Relaxed structures from a DFT study of these cases:
- O on C's site with added H near the interface of nitrided SiO2 on the polar faces of 4H-SiC
- O on C's site near the interface of nitrided SiO2 on the polar faces of 4H-SiC

They can include metastable forms and reference structures, such as a clean host or a free molecule. Learned potentials proposed many of the starting structures, and made any amorphous part.

A periodic cell (C82H3N13O63Si122, charge +1, net moment 1 μB), relaxed in r2SCAN:
283
Lattice="11.0972 0 0 -0.4268 11.089 0 -0.4669 -0.38 26.8402" pbc="T T T"
C 8 0.707 0.547
C 2.038 2.064 0.714
C 3.297 7.295 0.693
C 0.22 7.953 0.687
C 10.142 2.944 0.798
C 6.355 6.521 0.751
N 5.02 1.384 0.922
C 1.227 5.062 0.868
N 8.392 8.793 0.892
N 5.422 9.572 0.864
N 2.464 10.256 0.945
N 10.558 10.976 0.904
N 7.108 3.614 0.973
N 4.207 4.293 0.97
N 9.263 5.829 1.01
Si 7.119 10.015 1.248
Si 9.742 1.142 1.306
Si 6.696 1.908 1.345
Si 3.771 2.597 1.349
Si 5.041 7.858 1.269
Si 2.005 8.557 1.329
Si 10.062 9.294 1.295
Si 4.156 10.763 1.349
Si 1.591 0.331 1.352
Si 0.775 3.335 1.423
Si 8.79 4.14 1.427
Si 5.856 4.785 1.429
Si 2.957 5.522 1.421
Si 8.063 7.081 1.399
Si -0.146 6.254 1.463
C 9.701 1.138 3.222
C 6.726 1.862 3.241
C 5.007 7.779 3.193
C 2.003 8.506 3.236
C 10.142 9.246 3.22
C 7.145 10.033 3.185
C 4.161 10.738 3.242
C 1.597 0.385 3.253
C 3.73 2.603 3.251
C 0.758 3.336 3.299
C 8.844 4.093 3.299
C 5.87 4.836 3.299
C 2.894 5.571 3.293
C -0.107 6.292 3.319
C 7.994 7.063 3.279
Si 8.85 10.491 3.845
Si 6.295 0.146 3.869
Si 3.316 0.881 3.864
Si 0.316 1.607 3.882
Si 8.421 2.359 3.887
Si 5.444 3.098 3.888
Si 2.468 3.837 3.904
Si 10.558 4.566 3.919
Si 7.57 5.334 3.917
Si 4.596 6.069 3.898
Si 1.602 6.792 3.903
Si 9.702 7.542 3.905
Si 6.712 8.302 3.854
Si 3.726 9.011 3.854
Si 0.737 9.749 3.872
C 6.295 0.143 5.775
C 3.329 0.889 5.764
C 0.327 1.602 5.807
C 8.429 2.353 5.784
C 5.452 3.102 5.78
C 2.46 3.842 5.793
C 10.56 4.571 5.803
C 7.571 5.328 5.801
C 4.59 6.069 5.79
C 1.595 6.801 5.799
C 9.701 7.544 5.796
C 6.705 8.285 5.768
C 3.724 9.011 5.769
C 0.746 9.761 5.806
C 8.848 10.482 5.758
Si 1.642 0.394 6.31
Si 9.695 1.107 6.396
Si 6.72 1.865 6.41
Si 3.752 2.621 6.392
Si 0.748 3.346 6.398
Si 8.843 4.087 6.406
Si 5.865 4.832 6.415
Si 2.886 5.574 6.408
Si -0.12 6.309 6.41
Si 7.986 7.052 6.417
Si 5.006 7.787 6.411
Si 2.024 8.517 6.412
Si 10.12 9.263 6.415
Si 7.137 9.998 6.403
Si 4.169 10.731 6.394
O 1.925 0.471 8.131
C 9.651 1.113 8.272
C 6.699 1.869 8.302
C 3.748 2.621 8.277
C 0.743 3.302 8.28
C 8.832 4.087 8.281
C 5.85 4.824 8.306
C 2.874 5.574 8.291
C -0.13 6.303 8.289
C 7.971 7.035 8.312
C 4.989 7.78 8.307
C 1.992 8.55 8.313
C 10.094 9.227 8.306
C 7.124 9.992 8.3
C 4.157 10.735 8.299
Si 7.96 0.628 8.943
Si 5.007 1.379 8.937
Si 2.079 2.135 8.878
Si 10.084 2.83 8.874
Si 7.131 3.596 8.938
Si 4.152 4.346 8.947
Si 1.167 5.093 8.895
Si 9.263 5.803 8.938
Si 6.267 6.544 8.947
Si 8.389 8.755 8.95
Si 5.428 9.49 8.948
Si 3.287 7.291 8.959
Si 0.282 8.021 8.96
Si 2.501 10.216 8.954
Si 10.306 10.912 9.05
C 2.025 2.041 10.711
C 10.071 2.826 10.72
C 7.967 0.633 10.839
C 4.984 1.368 10.829
C 7.128 3.597 10.833
C 1.155 5.099 10.751
C 9.261 5.798 10.839
C 6.261 6.542 10.842
C 8.395 8.769 10.842
C 5.4 9.484 10.847
C 2.401 10.244 10.833
C -0.157 -0.111 10.894
C 4.134 4.325 10.854
C 3.266 7.272 10.861
C 0.264 8.017 10.863
Si 0.714 3.327 11.149
Si 8.853 4.062 11.448
Si 1.562 0.387 11.508
Si 9.674 1.147 11.474
Si 6.688 1.876 11.454
Si 3.697 2.595 11.461
Si 5.854 4.819 11.489
Si 2.834 5.538 11.497
Si -0.133 6.271 11.498
Si 7.974 7.039 11.452
Si 4.975 7.75 11.502
Si 1.967 8.492 11.487
Si 10.088 9.258 11.514
Si 7.105 9.997 11.47
Si 4.134 10.733 11.464
C 0.732 3.314 12.872
C 6.67 1.883 13.319
C 7.985 7.052 13.314
C 4.121 10.711 13.348
C 9.709 1.171 13.361
C 3.674 2.605 13.365
C 8.892 4.046 13.366
C 5.893 4.829 13.4
C 2.815 5.501 13.43
C -0.136 6.247 13.448
C 4.956 7.721 13.42
C 1.956 8.489 13.367
C 10.097 9.302 13.409
C 7.096 10.006 13.353
C 1.58 0.41 13.489
Si 0.348 1.834 13.909
Si 8.389 2.359 13.95
Si 2.205 3.732 13.894
Si -0.38 4.376 13.903
Si 7.652 5.326 13.941
Si 3.671 8.982 13.934
Si 6.241 0.159 13.958
Si 3.321 0.885 14.011
Si 5.409 3.126 14
Si 9.663 7.573 13.98
Si 6.685 8.259 13.986
Si 8.787 10.549 13.968
Si 4.541 5.961 14.066
Si 1.558 6.731 14.092
Si 0.705 9.737 14.084
C 0.73 3.296 15.196
H 6.693 8.252 15.467
O 3.622 0.968 15.632
O 8.366 2.191 15.586
O 7.949 5.445 15.553
O 3.474 8.95 15.554
O 8.534 10.736 15.598
N 6.282 0.408 15.698
O 4.541 5.681 15.704
N 9.493 7.771 15.686
N 5.355 3.104 15.756
N 0.727 9.428 15.827
N 1.63 6.799 15.866
Si 7.902 0.751 16.216
Si 5.039 1.465 16.306
H 0.712 3.274 16.285
Si 2.128 8.441 16.309
Si 8.983 6.312 16.452
Si 5.002 4.498 16.747
O 10.361 5.441 16.702
Si -0.631 8.775 16.715
Si 0.612 6.254 17.189
O 6.12 5.173 17.718
O 0.031 7.683 17.731
O 7.894 0.863 17.791
O 3.906 3.934 17.841
O 8.224 6.762 17.773
O 2.594 8.426 17.831
O 9.752 9.689 17.839
O 4.891 1.518 17.919
Si 6.871 6.344 18.543
O 1.164 5.654 18.611
O 5.957 7.672 18.705
O 0.28 0.647 18.832
Si 3.988 2.594 18.769
O 2.507 1.994 18.98
Si 10.007 10.47 19.231
Si 7.614 0.381 19.301
O 6.021 10.337 19.347
Si 2.467 8.855 19.372
O 2.076 10.423 19.381
Si 1.719 0.74 19.58
O 9 -0.243 19.802
Si 5.533 8.83 19.76
O 7.433 5.799 19.949
Si 0.684 6.372 20.032
O 3.943 8.768 20.01
O 10.143 6.209 20.117
O 1.427 7.835 20.096
O 7.408 1.734 20.154
O 4.63 2.811 20.225
O -0.378 9.803 20.566
Si 8.808 5.517 20.76
O 8.932 3.89 20.879
O 1.412 0.861 21.18
O 6.225 8.437 21.16
Si 7.921 2.709 21.355
O 1.198 5.648 21.394
Si 5.131 2.618 21.748
Si 0.209 10.666 21.835
O 6.55 3.385 21.919
O 5.437 1.073 22.159
O 8.581 6.146 22.223
O 7.589 10.426 22.166
O 8.655 1.834 22.51
Si 6.604 9.203 22.515
O 10.526 0.031 22.783
O 3.986 3.123 22.756
O 1.267 9.9 22.8
Si 8.972 0.322 23.004
Si 1.302 5.782 22.996
O 5.308 9.808 23.263
O 2.362 6.919 23.442
Si 5.28 0.239 23.537
Si 7.735 6.614 23.495
O 7.342 8.167 23.468
O 1.833 4.375 23.559
O 6.401 5.709 23.664
O -0.088 6.137 23.733
O 3.72 0.228 23.877
Si 3.19 3.666 24.04
Si 2.039 10.355 24.157
O 8.627 0.009 24.575
O 4.597 7.321 24.715
O 6.141 0.871 24.782
O 4.205 4.683 24.787
Si 5.305 5.863 24.828
O 8.64 6.53 24.814
Si 2.998 7.525 24.788
O 2.575 9.058 24.936
O 1.509 0.128 25.13
O 2.658 2.536 25.074
Si 10.134 6.055 25.09
O -0.047 2.159 25.207
O 8.275 2.372 25.352
Si 7.606 0.869 25.506
O 9.996 4.473 25.467
Si 1.431 1.653 25.672
Si 9.743 2.915 25.814
O 2.524 6.705 26.122
O -0.282 7.149 26.122
O 6.147 5.858 26.206
H 0.801 4.684 26.618

A periodic cell (C82H3N13O63Si122), relaxed in r2SCAN:
283
Lattice="11.0972 0 0 -0.4268 11.089 0 -0.4669 -0.38 26.8402" pbc="T T T"
C 7.987 0.716 0.538
C 2.031 2.079 0.702
C 3.291 7.31 0.698
C 0.212 7.968 0.689
C 10.131 2.956 0.787
C 6.348 6.534 0.757
N 5.012 1.395 0.914
C 1.221 5.084 0.851
N 8.384 8.805 0.895
N 5.416 9.58 0.857
N 2.456 10.268 0.935
N 10.548 10.988 0.891
N 7.098 3.624 0.97
N 4.2 4.311 0.96
N 9.255 5.841 1.008
Si 1.581 0.342 1.348
Si 9.727 1.151 1.295
Si 6.686 1.918 1.349
Si 3.766 2.613 1.343
Si 5.034 7.871 1.281
Si 1.997 8.573 1.336
Si 10.054 9.309 1.301
Si 7.11 10.024 1.256
Si 4.15 10.772 1.347
Si 0.769 3.358 1.404
Si 8.781 4.151 1.428
Si 5.848 4.797 1.433
Si 2.95 5.538 1.422
Si 8.056 7.094 1.408
Si -0.153 6.27 1.465
C 1.585 0.406 3.239
C 9.679 1.147 3.193
C 6.716 1.869 3.242
C 3.725 2.622 3.235
C 4.998 7.792 3.2
C 1.993 8.523 3.24
C 10.135 9.262 3.222
C 7.133 10.044 3.189
C 4.154 10.744 3.23
C 0.751 3.366 3.266
C 8.835 4.101 3.296
C 5.863 4.849 3.299
C 2.887 5.587 3.291
C -0.115 6.31 3.315
C 7.987 7.075 3.282
Si 3.316 0.897 3.844
Si 0.288 1.642 3.836
Si 6.278 0.152 3.883
Si 8.413 2.363 3.892
Si 5.439 3.11 3.89
Si 2.459 3.85 3.897
Si 10.549 4.584 3.912
Si 7.565 5.345 3.922
Si 4.589 6.081 3.905
Si 1.593 6.808 3.911
Si 9.697 7.559 3.911
Si 6.704 8.313 3.865
Si 3.714 9.024 3.866
Si 0.729 9.771 3.885
Si 8.841 10.504 3.85
C 3.336 0.914 5.714
C 0.28 1.663 5.703
C 6.266 0.142 5.792
C 8.426 2.348 5.793
C 5.456 3.112 5.778
C 2.454 3.854 5.784
C 10.546 4.594 5.789
C 7.57 5.336 5.803
C 4.585 6.077 5.794
C 1.585 6.815 5.802
C 9.698 7.561 5.797
C 6.697 8.292 5.775
C 3.708 9.018 5.777
C 0.742 9.81 5.823
C 8.838 10.491 5.76
Si 1.615 0.507 6.229
Si 9.719 1.107 6.404
Si 6.716 1.86 6.42
Si 3.756 2.631 6.386
Si 0.732 3.371 6.384
Si 8.839 4.085 6.407
Si 5.865 4.839 6.42
Si 2.88 5.582 6.416
Si -0.129 6.32 6.413
Si 7.985 7.061 6.423
Si 4.994 7.797 6.422
Si 2.01 8.535 6.442
Si 10.119 9.281 6.432
Si 7.125 10.007 6.414
Si 4.115 10.742 6.423
O 1.714 0.915 7.837
C 9.804 1.048 8.294
C 6.722 1.838 8.31
C 3.784 2.646 8.272
C 0.733 3.39 8.272
C 8.835 4.062 8.28
C 5.865 4.828 8.309
C 2.884 5.559 8.296
C -0.147 6.294 8.29
C 7.975 7.032 8.316
C 4.985 7.78 8.316
C 1.988 8.455 8.332
C 10.093 9.21 8.318
C 7.104 9.991 8.31
C 4.014 10.732 8.332
Si 2.076 2.219 8.808
Si 8.035 0.607 8.939
Si 4.985 1.349 8.941
Si 10.116 2.81 8.869
Si 7.135 3.576 8.935
Si 4.169 4.345 8.945
Si 1.161 5.113 8.892
Si 9.261 5.784 8.936
Si 6.272 6.548 8.948
Si 3.286 7.267 8.965
Si 0.272 7.985 8.959
Si 8.39 8.756 8.951
Si 5.365 9.508 8.955
Si 2.236 10.156 9.079
Si -0.409 10.825 9.053
C 2.032 2.013 10.671
C 10.082 2.809 10.72
C 7.99 0.614 10.839
C 4.988 1.339 10.838
C 7.134 3.577 10.832
C 1.163 5.083 10.755
C 9.266 5.779 10.841
C 6.269 6.528 10.847
C 8.405 8.755 10.848
C -0.133 -0.135 10.926
C 4.144 4.306 10.856
C 3.276 7.246 10.876
C 0.273 7.994 10.877
C 5.406 9.47 10.857
C 2.428 10.181 10.958
Si 0.729 3.301 11.139
Si 6.697 1.851 11.446
Si 3.699 2.568 11.445
Si 8.862 4.041 11.441
Si 1.581 0.355 11.53
Si 9.699 1.121 11.463
Si 5.862 4.802 11.484
Si 2.843 5.517 11.498
Si -0.125 6.251 11.5
Si 7.984 7.025 11.45
Si 4.981 7.735 11.504
Si 1.98 8.454 11.531
Si 10.104 9.243 11.519
Si 7.115 9.981 11.466
Si 4.141 10.701 11.493
C 0.747 3.288 12.867
C 6.683 1.863 13.319
C 7.996 7.034 13.318
C 9.721 1.154 13.361
C 3.682 2.582 13.363
C 8.901 4.027 13.361
C 5.903 4.81 13.399
C 2.825 5.477 13.438
C 4.967 7.703 13.427
C 1.963 8.449 13.411
C 10.107 9.28 13.423
C 7.109 9.989 13.358
C 4.141 10.692 13.383
C 1.591 0.395 13.521
C -0.129 6.223 13.456
Si 0.358 1.814 13.914
Si 8.403 2.341 13.942
Si 2.216 3.709 13.891
Si -0.37 4.353 13.894
Si 7.662 5.306 13.937
Si 6.256 0.141 13.968
Si 3.333 0.866 14.026
Si 5.418 3.106 13.99
Si 9.674 7.551 13.983
Si 6.697 8.242 13.987
Si 3.683 8.96 13.954
Si 8.802 10.533 13.969
Si 4.552 5.944 14.062
Si 1.565 6.7 14.108
Si 0.715 9.716 14.1
C 0.735 3.282 15.193
H 6.709 8.235 15.468
O 8.382 2.184 15.584
O 7.953 5.421 15.554
O 3.49 8.917 15.58
O 8.55 10.725 15.605
N 6.302 0.399 15.712
O 3.636 0.961 15.652
O 4.555 5.674 15.705
N 9.506 7.742 15.695
N 5.368 3.093 15.754
N 0.736 9.402 15.849
N 1.631 6.764 15.887
Si 7.923 0.746 16.214
Si 5.058 1.456 16.308
H 0.715 3.266 16.282
Si 2.135 8.409 16.316
Si 8.986 6.287 16.453
Si 5.007 4.485 16.738
O 10.357 5.413 16.73
Si -0.624 8.747 16.724
Si 0.61 6.229 17.203
O 6.115 5.156 17.73
O 7.921 0.865 17.793
O 3.902 3.923 17.829
O 8.22 6.745 17.771
O 0.028 7.658 17.75
O 2.595 8.39 17.843
O 9.751 9.663 17.847
O 4.911 1.517 17.926
Si 6.866 6.334 18.539
O 1.162 5.635 18.632
O 5.952 7.666 18.699
O 0.276 0.633 18.828
Si 3.99 2.587 18.758
O 2.511 1.976 18.967
Si 10.005 10.456 19.229
Si 7.619 0.378 19.294
O 6.025 10.334 19.334
Si 2.468 8.84 19.374
O 2.071 10.407 19.372
Si 1.718 0.726 19.568
O 9 -0.252 19.807
Si 5.534 8.829 19.75
O 7.424 5.805 19.954
Si 0.679 6.368 20.04
O 3.946 8.77 20.013
O 10.136 6.213 20.126
O 1.43 7.827 20.112
O 7.407 1.729 20.152
O 4.616 2.82 20.221
O -0.381 9.795 20.568
Si 8.8 5.52 20.762
O 8.924 3.892 20.874
O 6.231 8.441 21.15
O 1.414 0.854 21.17
Si 7.914 2.71 21.35
O 1.186 5.645 21.404
Si 5.12 2.626 21.741
Si 0.204 10.666 21.831
O 6.543 3.389 21.909
O 5.425 1.081 22.148
O 8.573 6.142 22.228
O 7.582 10.432 22.165
O 8.648 1.839 22.506
Si 6.597 9.208 22.507
O 10.52 0.04 22.773
O 3.979 3.137 22.75
O 1.258 9.902 22.799
Si 8.966 0.329 23.004
Si 1.291 5.792 23.005
O 5.295 9.813 23.244
O 2.347 6.933 23.444
Si 5.272 0.244 23.526
Si 7.728 6.619 23.498
O 7.331 8.171 23.461
O 1.827 4.387 23.569
O 6.397 5.711 23.667
O -0.1 6.147 23.737
O 3.711 0.237 23.864
Si 3.186 3.674 24.04
Si 2.032 10.366 24.154
O 8.621 0.014 24.573
O 4.59 7.328 24.693
O 6.137 0.874 24.765
O 4.202 4.689 24.785
Si 5.298 5.872 24.83
O 8.632 6.549 24.816
Si 2.993 7.537 24.788
O 2.576 9.072 24.931
O 1.498 0.141 25.117
O 2.654 2.538 25.063
Si 10.123 6.068 25.097
O -0.055 2.174 25.196
O 8.266 2.376 25.338
Si 7.596 0.874 25.505
O 9.978 4.483 25.455
Si 1.421 1.664 25.669
Si 9.731 2.924 25.809
O 2.527 6.722 26.122
O -0.289 7.165 26.119
O 6.136 5.881 26.207
H 0.803 4.724 26.601

A periodic cell (C82H3N13O63Si122, charge +1, net moment 1 μB), relaxed in r2SCAN:
283
Lattice="11.0972 0 0 -0.4268 11.089 0 -0.4669 -0.38 26.8402" pbc="T T T"
C 7.975 0.709 0.541
C 2.017 2.067 0.714
C 3.277 7.297 0.698
C 0.199 7.958 0.687
C 10.119 2.948 0.792
C 6.334 6.522 0.756
N 4.994 1.384 0.929
C 1.207 5.069 0.861
N 8.367 8.796 0.894
N 5.395 9.576 0.874
N 10.534 10.98 0.901
N 7.085 3.615 0.973
N 4.183 4.29 0.981
N 9.242 5.833 1.009
N 2.44 10.259 0.95
Si 9.716 1.145 1.296
Si 6.672 1.909 1.345
Si 5.019 7.861 1.276
Si 1.984 8.56 1.333
Si 10.039 9.298 1.293
Si 7.094 10.018 1.25
Si 1.567 0.334 1.353
Si 3.746 2.594 1.359
Si 0.754 3.343 1.413
Si 8.767 4.144 1.423
Si 5.833 4.784 1.434
Si 2.935 5.524 1.424
Si 8.041 7.084 1.402
Si 4.129 10.767 1.362
Si -0.167 6.259 1.461
C 9.668 1.143 3.205
C 6.698 1.863 3.242
C 4.985 7.78 3.2
C 1.983 8.509 3.241
C 10.12 9.25 3.218
C 7.119 10.037 3.187
C 1.564 0.391 3.254
C 3.702 2.596 3.266
C 0.735 3.349 3.284
C 8.821 4.097 3.296
C 5.847 4.835 3.304
C 2.873 5.573 3.296
C -0.127 6.299 3.317
C 7.973 7.066 3.281
C 4.13 10.742 3.26
Si 8.826 10.497 3.838
Si 6.268 0.148 3.878
Si 3.274 0.876 3.89
Si 0.278 1.625 3.856
Si 8.393 2.364 3.88
Si 5.418 3.096 3.895
Si 2.443 3.839 3.905
Si 10.535 4.574 3.913
Si 7.548 5.337 3.917
Si 4.576 6.07 3.902
Si 1.583 6.795 3.907
Si 9.683 7.547 3.902
Si 6.692 8.305 3.857
Si 3.705 9.011 3.865
Si 0.714 9.752 3.873
C 6.264 0.142 5.785
C 3.265 0.875 5.819
C 0.27 1.636 5.752
C 8.396 2.361 5.779
C 5.422 3.095 5.789
C 2.438 3.841 5.793
C 10.537 4.585 5.797
C 7.55 5.332 5.802
C 4.575 6.066 5.793
C 1.583 6.802 5.802
C 9.687 7.548 5.794
C 6.692 8.287 5.77
C 3.708 9.006 5.78
C 0.725 9.764 5.808
C 8.829 10.489 5.751
Si 1.536 0.418 6.308
Si 9.665 1.122 6.376
Si 6.695 1.862 6.415
Si 3.721 2.611 6.401
Si 0.722 3.361 6.389
Si 8.824 4.093 6.401
Si 5.847 4.827 6.418
Si 2.874 5.569 6.412
Si -0.131 6.316 6.41
Si 7.976 7.056 6.415
Si 4.996 7.782 6.418
Si 2.014 8.517 6.429
Si 10.107 9.266 6.403
Si 7.123 10 6.403
Si 4.137 10.723 6.419
O 1.328 0.623 8.122
C 9.675 1.118 8.263
C 6.699 1.859 8.307
C 3.714 2.568 8.281
C 0.723 3.353 8.277
C 8.823 4.094 8.276
C 5.846 4.809 8.31
C 2.885 5.54 8.293
C -0.13 6.317 8.289
C 7.995 7.049 8.312
C 5.007 7.765 8.312
C 2.025 8.466 8.324
C 10.158 9.284 8.299
C 7.149 9.988 8.3
C 4.183 10.71 8.314
Si 10.912 -0.091 8.93
Si 7.975 0.626 8.937
Si 5 1.347 8.948
Si 2.015 2.146 8.876
Si 10.081 2.851 8.866
Si 7.131 3.587 8.939
Si 1.167 5.107 8.893
Si 9.274 5.806 8.936
Si 6.283 6.537 8.949
Si 8.429 8.775 8.945
Si 4.144 4.311 8.952
Si 3.312 7.247 8.968
Si 0.312 8.019 8.961
Si 5.453 9.473 8.958
Si 2.62 10.051 9.08
C 2.043 2.03 10.711
C 10.092 2.831 10.712
C -0.077 -0.1 10.807
C 8.003 0.622 10.833
C 5.004 1.344 10.839
C 7.147 3.585 10.832
C 1.176 5.092 10.753
C 9.284 5.793 10.837
C 6.289 6.531 10.843
C 8.437 8.771 10.835
C 4.155 4.305 10.857
C 3.298 7.244 10.873
C 0.302 8.007 10.866
C 5.441 9.468 10.857
C 2.468 10.187 10.93
Si 0.734 3.322 11.152
Si 9.722 1.142 11.438
Si 8.872 4.058 11.445
Si 8.004 7.037 11.446
Si 1.615 0.368 11.508
Si 6.714 1.862 11.452
Si 3.719 2.577 11.462
Si 5.876 4.808 11.487
Si 2.857 5.518 11.505
Si -0.109 6.263 11.5
Si 5.004 7.735 11.509
Si 2.008 8.455 11.528
Si 10.14 9.265 11.478
Si 7.142 9.988 11.471
Si 4.182 10.705 11.504
C 0.757 3.306 12.874
C 9.745 1.156 13.331
C 6.7 1.87 13.318
C 8.014 7.047 13.307
C 3.7 2.59 13.368
C 8.917 4.037 13.36
C 5.918 4.818 13.398
C 2.84 5.484 13.438
C -0.111 6.237 13.45
C 4.986 7.708 13.427
C 1.985 8.46 13.399
C 10.133 9.304 13.384
C 7.131 9.996 13.355
C 4.164 10.697 13.382
C 1.611 0.399 13.492
Si 0.376 1.821 13.904
Si 8.424 2.347 13.932
Si 2.23 3.718 13.898
Si -0.357 4.366 13.905
Si 7.678 5.319 13.934
Si 6.279 0.149 13.973
Si 3.354 0.872 14.022
Si 5.438 3.114 14
Si 9.693 7.571 13.967
Si 6.717 8.25 13.988
Si 3.704 8.965 13.955
Si 8.823 10.542 13.957
Si 4.568 5.949 14.068
Si 1.582 6.712 14.109
Si 0.736 9.725 14.087
C 0.749 3.281 15.197
O 7.968 5.443 15.545
H 6.729 8.244 15.468
O 3.656 0.96 15.644
O 8.415 2.183 15.569
O 3.504 8.928 15.575
O 8.579 10.736 15.589
N 6.325 0.406 15.71
O 4.566 5.673 15.704
N 9.518 7.772 15.674
N 5.386 3.096 15.757
N 0.75 9.419 15.831
N 1.647 6.781 15.881
Si 7.949 0.751 16.214
Si 5.074 1.459 16.313
H 0.73 3.257 16.285
Si 2.147 8.426 16.316
Si 9 6.314 16.443
Si 5.025 4.49 16.746
O 10.372 5.437 16.703
Si -0.613 8.772 16.714
Si 0.622 6.246 17.198
O 6.139 5.167 17.719
O 0.038 7.677 17.733
O 7.942 0.872 17.79
O 3.922 3.926 17.833
O 8.235 6.769 17.76
O 2.601 8.413 17.841
O 9.764 9.686 17.836
O 4.921 1.518 17.926
Si 6.885 6.348 18.533
O 1.167 5.648 18.623
O 5.966 7.675 18.689
O 0.291 0.642 18.83
Si 4.003 2.59 18.766
O 2.524 1.983 18.973
Si 10.018 10.465 19.229
Si 7.632 0.384 19.294
O 6.037 10.34 19.325
Si 2.479 8.85 19.379
O 2.087 10.418 19.385
Si 1.73 0.735 19.579
Si 5.548 8.835 19.745
O 9.012 -0.248 19.806
O 7.442 5.811 19.942
Si 0.689 6.372 20.041
O 3.96 8.771 20.008
O 10.148 6.217 20.126
O 1.44 7.831 20.107
O 7.418 1.734 20.151
O 4.631 2.822 20.226
O -0.369 9.798 20.564
Si 8.81 5.523 20.762
O 8.932 3.895 20.876
O 6.245 8.443 21.142
O 1.418 0.858 21.179
Si 7.924 2.712 21.353
O 1.198 5.645 21.401
Si 5.129 2.624 21.748
Si 0.21 10.665 21.833
O 6.552 3.385 21.918
O 5.427 1.076 22.15
O 8.572 6.145 22.226
O 7.582 10.436 22.167
O 8.66 1.84 22.509
Si 6.601 9.208 22.504
O 10.523 0.032 22.777
O 3.987 3.13 22.76
O 1.261 9.897 22.803
Si 8.971 0.328 23.004
Si 1.296 5.784 23.003
O 5.294 9.805 23.239
O 2.353 6.923 23.448
Si 5.269 0.235 23.523
Si 7.724 6.619 23.494
O 7.331 8.172 23.463
O 1.828 4.377 23.567
O 6.39 5.714 23.668
O -0.097 6.138 23.735
O 3.711 0.229 23.871
Si 3.186 3.667 24.045
Si 2.031 10.357 24.159
O 8.625 0.015 24.575
O 4.586 7.324 24.723
O 6.132 0.863 24.769
O 4.197 4.685 24.795
Si 5.295 5.866 24.833
O 8.629 6.541 24.814
Si 2.988 7.529 24.795
O 2.567 9.063 24.944
O 1.499 0.132 25.128
O 2.65 2.536 25.076
Si 10.12 6.06 25.089
O -0.06 2.165 25.205
O 8.257 2.375 25.346
Si 7.592 0.87 25.499
O 9.976 4.477 25.463
Si 1.418 1.657 25.671
Si 9.725 2.918 25.808
O 2.51 6.708 26.126
O -0.296 7.154 26.121
O 6.135 5.862 26.212
H 0.787 4.701 26.611
